Simulation summary

compound; space group; method; computed DD-RSH-CAM minimum direct gap minus fundamental gap [eV]
grumiplucite (Bi2HgS4); C2/m; DD-RSH-CAM with spin-orbit coupling; 0.00